DFT results

Task: estimate the harmonic transition-state theory on r²SCAN+rVV10//rev-vdW-DF2 result for the reaction Ru(C6H6)(chd)* → Ru(C6H6)* + chd* on Ru(0001) precovered with 10.1 H per nm² (1.59 nm² cell, chd: 1,3-cyclohexadiene) (remark: the same calculation in rev-vdW-DF2 missed its lab check on clean surfaces' barriers; the search may have missed a lower arrangement of the layer; only an estimate, as no saddle converged; may be too fast, as any rise to the separated fragments isn't counted).
Answer: log10 of the forward rate constant in s⁻¹ (200 °C) -45.9, log10 of the forward rate constant in s⁻¹ (300 °C) -35.4, log10 of the forward rate constant in s⁻¹ (400 °C) -28.0 and log10 of the reaction probability per collision from the gas (300 °C, if the layer doesn't block it) -37.0

Q: What does harmonic transition-state theory on r²SCAN+rVV10//rev-vdW-DF2 give for the surface reaction SiC(a) → C(a) + Si(a) on the Mo(321) facet (remark: the same calculation in rev-vdW-DF2 missed its lab check on barriers)?
A: The log10 of the forward rate constant in s⁻¹ (200 °C) is 4.8, the log10 of the forward rate constant in s⁻¹ (300 °C) is 6.2, the log10 of the forward rate constant in s⁻¹ (400 °C) is 7.2 and the log10 of the backward rate constant in s⁻¹ (300 °C, per site at unit coverages) is 6.4.